{"formula": "ZrTe2(0001)/V(110) interface", "xc": "r2SCAN+rVV10", "work of separation [J/m²]": 1.78, "shortest distance across [Å]": 2.64, "contact potential [eV]": 0.05}
{"formula": "W3Os/a-HfO2 gate stack", "xc": "r2SCAN with HSE06 band edges", "remark": "a learned potential made the glass; doubtful", "hole barrier [eV]": 3.77}
{"formula": "TiO2(101) [I41/amd] deposited on Ta3N5(001)", "xc": "r2SCAN+rVV10 with HSE06 band edges", "valence offset (film less substrate) [eV]": -1.58, "conduction offset (film less substrate) [eV]": -0.22}
{"formula": "NiSi3P4(102)/BaSb2O6(10-11) interface", "xc": "r2SCAN+rVV10", "work of separation [J/m²]": 1.35, "shortest distance across [Å]": 1.58, "interface dipole [eV]": 0.19}
{"formula": "Fm-3m AcH2(110) on Fd-3m MgAl2O4(110)", "xc": "r2SCAN+rVV10", "remark": "this method failed a lab check: work of separation", "work of separation [J/m²]": 1.27}
{"formula": "hexagonal CdS(11-20) deposited on SrSiO3(10-1)", "xc": "r2SCAN+rVV10 with HSE06 band edges", "valence offset (film less substrate) [eV]": 2.22, "conduction offset (film less substrate) [eV]": -2.05}
{"formula": "Fd-3m NdMg2(100) on Fm-3m TbAs(100)", "xc": "r2SCAN+rVV10", "work of separation [J/m²]": 1.22, "shortest distance across [Å]": 2.75, "contact potential [eV]": -0.89}
{"formula": "P42/nmc Nb4O5(100) on Cmc21 Si2N2O(110)", "xc": "r2SCAN+rVV10 with HSE06 band edges", "remark": "this method failed a lab check: a barrier's change between two metals on one substrate", "electron barrier [eV]": 3.46, "hole barrier [eV]": 3.19}
{"formula": "(101)-oriented TiSi contact on (001)-oriented silicon, with aluminum substituted for silicon at the interface", "case": "1.69×10¹⁴/cm²", "xc": "HSE06 hybrid DFT", "remark": "an idealized interface; the same calculation in r2SCAN failed its lab check", "electron barrier [eV]": 0.70, "hole barrier [eV]": 0.46}
{"formula": "ML WSe2 channel with an a-Ta0.8La0.2O1.97N0.22 dielectric", "xc": "dielectric-dependent PBE0", "remark": "a learned potential made the glass; this method failed its lab check", "calculated insulator gap [eV]": 4.893}
{"formula": "LuRh2(111)/BeSiN2(010) interface", "xc": "r2SCAN+rVV10", "shortest distance across [Å]": 2.27, "interface dipole [eV]": -0.31}
{"formula": "interface between Pt(001) and MgWO4(010)", "xc": "r2SCAN+rVV10 with HSE06 band edges", "electron barrier [eV]": 1.61}
{"formula": "I4/mmm Ba2ZrO4(001) on F-43m AlP(110)", "xc": "r2SCAN+rVV10", "work of separation [J/m²]": 0.71, "shortest distance across [Å]": 1.71, "interface dipole [eV]": -2.06}
{"formula": "bilayer with PdSe2 on top of In2Se3-oct", "xc": "r2SCAN+rVV10 with HSE06 band edges", "remark": "this method failed a lab check: barrier for holes", "hole barrier from the lower sheet into the upper [eV]": -0.822}
{"formula": "CoAl deposited on Si(111)", "xc": "r2SCAN with HSE06 band edges", "remark": "this method failed its lab check", "electron barrier [eV]": 0.40, "hole barrier [eV]": 0.71}
{"formula": "HfSiS(001)/Gd2Ti2O7(100) interface", "xc": "r2SCAN+rVV10", "shortest distance across [Å]": 2.13, "interface dipole [eV]": -0.17}